Formula	Space group	Case	Theory	Remark	Result
NiHfAs2	-	thin (001)-oriented layer, with a thickness of about 13 Å, orientation given in the ordered crystal's own axes	SCAN+rVV10	-	average DOS within approximately ±0.2 eV of the Fermi level 0.521 states/eV per atom
Pt5Au	P4/mmm	-	r2SCAN	-	average DOS within approximately ±0.2 eV of the Fermi level 1.423 states/eV per atom
RuCuGa2	P4/mmm	-	PBEsol	-	average DOS within approximately ±0.2 eV of the Fermi level 0.308 states/eV per atom; mean carrier speed at the Fermi energy 6.368 10⁵ m/s; G_Hill 63.08 GPa; polycrystalline Young's modulus (Hill) 168.3 GPa; elastic stiffness c11 229.3 GPa; elastic stiffness c12 143.3 GPa
NiAgCu2 (100) surface	I4/mmm	slab thickness = 7.5 Å	WC	doubtful	average DOS within approximately ±0.2 eV of the Fermi level 0.637 states/eV per atom
Sr2Zn6Ga3	-	thin (10-10)-oriented layer, approximately 13 Å thick, indexed in the ordered unit cell, with In on the outermost Ga sites	HSE06	-	average DOS within approximately ±0.2 eV of the Fermi level 0.310 states/eV per atom
ScZnIn (11-20) surface	P63mc	slab thickness = 6.7 Å	PBEsol	-	average DOS within approximately ±0.2 eV of the Fermi level 0.897 states/eV per atom
LaZrCu	Cmcm	(001) surface, 4.9 Å film	BLYP	-	average DOS within approximately ±0.2 eV of the Fermi level 1.568 states/eV per atom
Pd2Cu7 (10-10) surface	P-31m	slab thickness = 7.8 Å	PBEsol	-	average DOS within approximately ±0.2 eV of the Fermi level 0.383 states/eV per atom
Ti5Fe4Ga (101) surface	P4/mmm	slab thickness = 11.5 Å	PBEsol	-	average DOS within approximately ±0.2 eV of the Fermi level 0.728 states/eV per atom
Hf5In3	P4/mmm	(110) surface, 8.7 Å film	r2SCAN+D3(BJ)	-	average DOS within approximately ±0.2 eV of the Fermi level 1.035 states/eV per atom
HfZr3VN5	I4mm	(110) surface, 6.7 Å film	HSE06	not the ground state	average DOS within approximately ±0.2 eV of the Fermi level 0.164 states/eV per atom; spin polarisation in the vicinity of the Fermi level -10.07 %; largest local magnetic moment (spin contribution) 1.903 μB
TaMoB	Cmcm	-	r2SCAN+rVV10+SOC	-	average DOS within approximately ±0.2 eV of the Fermi level 0.305 states/eV per atom
CoGa2Al6	P-62m	-	LDA	-	average DOS within approximately ±0.2 eV of the Fermi level 0.266 states/eV per atom
Zr2ZnAl	-	(100) film, about 11 Å thick ({110} on the underlying tetragonal axes), with Ga for the outermost Al	r2SCAN	-	average DOS within approximately ±0.2 eV of the Fermi level 0.896 states/eV per atom
B1 ScSe (110) surface	-	slab thickness = 15.3 Å	r2SCAN	-	average DOS within approximately ±0.2 eV of the Fermi level 0.669 states/eV per atom
PtCu4	-	thin (001)-oriented layer, ≈7 Å thick, Cu → Fe substitution at the outermost Cu sites	HSE06	-	average DOS within approximately ±0.2 eV of the Fermi level 0.280 states/eV per atom; spin polarisation in the vicinity of the Fermi level -6.96 %; largest local magnetic moment (spin contribution) 3.420 μB
Fe4Co3	R-3m	-	r2SCAN+rVV10	-	average DOS within approximately ±0.2 eV of the Fermi level 0.390 states/eV per atom; spin polarisation in the vicinity of the Fermi level -31.69 %; largest local magnetic moment (spin contribution) 3.017 μB
IrB	-	thin (100)-oriented layer, ≈8 Å thick, Ir → Pt substitution at the outermost Ir sites	HSE06	-	average DOS within approximately ±0.2 eV of the Fermi level 0.215 states/eV per atom
Hf2ZrN	Cmmm	-	r2SCAN	-	average DOS within approximately ±0.2 eV of the Fermi level 0.420 states/eV per atom; mean carrier speed at the Fermi energy 4.301 10⁵ m/s
Y5SiSe4 (100) surface	I4/m	slab thickness = 4.5 Å	PBEsol	-	average DOS within approximately ±0.2 eV of the Fermi level 0.527 states/eV per atom
WMo2Si6 (010) surface	Fmmm	slab thickness = 7.8 Å	rev-vdW-DF2	-	average DOS within approximately ±0.2 eV of the Fermi level 0.529 states/eV per atom
Mn3Zn2Ga2	C2/m	(100) surface, 13.4 Å film	r2SCAN	-	average DOS within approximately ±0.2 eV of the Fermi level 0.515 states/eV per atom; spin polarisation in the vicinity of the Fermi level -42.16 %; largest local magnetic moment (spin contribution) 3.633 μB
PdAuAl4 (101) surface	P4/mmm	slab thickness = 3.4 Å	TM	doubtful	average DOS within approximately ±0.2 eV of the Fermi level 0.401 states/eV per atom
Nb8Mo	-	thin (110)-oriented layer, ≈14 Å thick, Nb → Ta substitution at the outermost Nb sites	GAM	-	average DOS within approximately ±0.2 eV of the Fermi level 1.353 states/eV per atom
BaIrIn2 (11-20) surface	R3m	slab thickness = 4.7 Å	PBEsol	-	average DOS within approximately ±0.2 eV of the Fermi level 0.744 states/eV per atom
MgPd2As	Cmcm	-	LDA	-	average DOS within approximately ±0.2 eV of the Fermi level 0.375 states/eV per atom
Ag4CuZn5 (110) surface	P4/mmm	slab thickness = 8.4 Å	r2SCAN	doubtful	average DOS within approximately ±0.2 eV of the Fermi level 0.208 states/eV per atom
YMn2Ge2 (100) surface	I4/mmm	slab thickness = 5.8 Å	r2SCAN	-	average DOS within approximately ±0.2 eV of the Fermi level 0.626 states/eV per atom; spin polarisation in the vicinity of the Fermi level 31.32 %; largest local magnetic moment (spin contribution) 4.057 μB
U2Ni2In (100) surface	P4/mbm	slab thickness = 11.2 Å	PBEsol+SOC	doubtful	average DOS within approximately ±0.2 eV of the Fermi level 2.376 states/eV per atom; largest local magnetic moment (spin contribution) 2.149 μB; largest absolute orbital contribution to an atom's magnetic moment 2.362 μB
Fe8N	-	thin (101)-oriented layer, ≈8 Å thick, Fe → Al substitution at the outermost Fe sites	HSE06	-	average DOS within approximately ±0.2 eV of the Fermi level 0.254 states/eV per atom; spin polarisation in the vicinity of the Fermi level -16.17 %; largest local magnetic moment (spin contribution) 3.198 μB
WSi3C4	Cm	-	SG4	-	average DOS within approximately ±0.2 eV of the Fermi level 0.371 states/eV per atom
HfPtAl	P-62m	-	HSE06	-	average DOS within approximately ±0.2 eV of the Fermi level 0.295 states/eV per atom